Calculated properties

We ran HSE06 on r2SCAN geometries on an O atom (neighbours Ga at 1.89 Å (which has 3 O), In at 2.17 Å (5 O), In at 2.24 Å (6 O), In at 2.26 Å (6 O); 2.8 Å from the defect) at an O vacancy (charge +1; the missing O was bonded to 2 In and 2 Ga; nearest metals Ga at 1.8 Å, Ga at 2.2 Å, In at 2.5 Å, In at 2.6 Å and In at 3.6 Å) in amorphous In-Ga oxide (In:Ga = 3:1) (remark: not checked against measurements; a learned potential made the glass; it may ionize in a larger cell; this form is never the stable one in HSE06) and found that its Fermi contact coupling A_iso of ¹⁷O is -59.6 MHz, its smallest-magnitude principal value of the ¹⁷O hyperfine tensor is -52.1 MHz, its intermediate-magnitude principal component of the oxygen-17 hyperfine interaction is -52.3 MHz and its oxygen-17 principal hyperfine parameter A of largest magnitude is -74.4 MHz.

We ran r2SCAN+rVV10//rev-vdW-DF2 on Al(CH3)Br2 adsorbed on the Al-terminated Al3Ti(110) surface (remark: the same calculation in rev-vdW-DF2 missed its lab check on binding energies) and found that its harmonic Gibbs free energy of adsorption at 10 Pa and 200 °C is -0.64 eV, its harmonic Gibbs free energy of adsorption at 10 Pa and 300 °C is -0.38 eV and its harmonic Gibbs free energy of adsorption at 10 Pa and 400 °C is -0.12 eV.

We ran r2SCAN+rVV10 on NEt3 adsorbed on Si(100)-(2×1), with one H on each dimer atom (molecularly adsorbed at 0.85 per nm²) (remark: not checked against measurements) and found that its adsorption energy E_ads (negative = exothermic) is -0.38 eV.

We ran r2SCAN+rVV10 on adsorption system of SiH4 on hydroxylated ZrO2(-111) (monoclinic phase), 4.5 bridging OH nm^-2 (molecularly adsorbed at 0.75 per nm²) (remark: a bond of the surface opens) and found that its deformation energy of the substrate is 1.46 eV, its distortion energy of the adsorbate, E_dist,ads is 2.49 eV, its interaction energy of the deformed adsorbate and surface is -4.79 eV, its nonlocal correlation contribution to the adsorption energy (dispersion) is -0.22 eV, its change in vibrational zero-point energy (ZPE) due to adsorption is 0.12 eV and its highest harmonic wavenumber of the adsorbate is 2083 cm^-1.

When a Hf atom (in C3H12HfN3; bonded to 3 N, and to 2 N of the surface) of the adsorbed product of the step N-Hf(NH2)(NEtMe)2* + NH3 → N-Hf(NH2)2(NEtMe)* + HNEtMe (earlier: Hf(NEtMe)4 binds at N-H and loses NEtMe as HNEtMe, then NH3 replaces the grafted group's NEtMe with NH2, releasing HNEtMe) on β-Si3N4(0001) termination carrying 6.0 NH2 + 6.0 NH per nm² (areal coverage of 0.67 per square nanometer) is calculated with r2SCAN on r2SCAN+rVV10 geometries (remark: the product may have lower forms), the ground-state partial charge on Hf from Bader analysis is 2.43 e, the Bader charge of Hf with the core hole (hole charge included) is 2.45 e and the ΔN_Bader of the adsorbate (core-hole state minus ground state, overestimates charge transfer) is 0.36.

We ran RPBE//r2SCAN+rVV10 on the etch step (*C)3Si(OH) + HCl(g) → (*C)2SiCl(OH) + *CH (HCl breaking the Si-C back bond) on (0001) face of 4H-SiC with every outermost silicon atom terminated by a single OH (in-plane cell area of 0.98 nm²) (remark: not checked against measurements; on the hexagonally stacked one of this polytype's two terraces) and found that its E_ads = E(surface + reactant) − E(surface) − E(reactant) is 0.01 eV and its E(product) − E(separated reactants) is 3.86 eV.

When the reaction O-[C5H13O2Si]* + Mo(NtBu)2(NMe2)2 → O-Mo(NtBu)2(NMe2)* + [C5H13O2Si]NMe2 (Mo(NtBu)2(NMe2)2 = bis(tert-butylimido)bis(dimethylamido)molybdenum) at a full inhibitor layer of trimethoxy(propyl)silane (bound by Si(nPr)(OMe)3 + H* → SiC5H13O2* + CH4O; 2.8 per nm²) on amorphous SiO2 with 4.1 OH per 100 Å² of surface (supercell area of 1.45 nm²) is calculated with ωB97M-V//r2SCAN+rVV10 (remark: not checked against measurements; from a constrained structure, not a true saddle; one patch of a glass that a learned potential made; the slab has a lower form), the transition-state energy referenced to the reactants at infinite separation is 3.55 eV and the reaction barrier from the adsorbed state is 4.51 eV.

We ran DD-PBE0 on F on O's site in amorphous InGaZnO4 of low density (4.75 g/cm³) (at an O site originally bonded to Ga at 1.81 Å, In at 2.05 Å, In at 2.21 Å, Fermi level at the conduction band minimum, against ½F2 and ½O2) (remark: a learned potential made the glass; not checked against measurements; one site in one model; may include the glass's own relaxation) and found that its E_form, charge state +1 is 0.41 eV and its E_form, charge state -1 is -0.18 eV.